{"compound": "α-quartz SiO2", "space_group": "P3221, trigonal", "system": "Zr–H complex (Zr_Si–H_i), charge 0, spin 1/2, about C1 symmetry, nucleus: O with 2 Si at 1.61 to 1.62 Å, 3.47 Å from the atom with the most spin", "method": "r2SCAN on HSE06 geometries", "remark": "this charge is never the stable one", "electric quadrupole interaction constant eQV_zz/h of O-17 [MHz]": -5.21, "integrated spin magnetization in the atom's Voronoi volume [electrons]": 0.046}
{"compound": "m-HfO2", "system": "O-site As (As_O), charge 0, spin 1/2, on the O site with 3 Hf at a mean 2.08 Å, about C1 symmetry, nucleus: O with 3 Hf at 2.07 to 2.21 Å, 2.59 Å from the atom with the most spin", "method": "DD-PBE0 on HSE06 geometries", "remark": "this charge is never the stable one; the sign means little, as η is near 1", "electric quadrupole interaction constant eQV_zz/h of O-17 [MHz]": -1.38}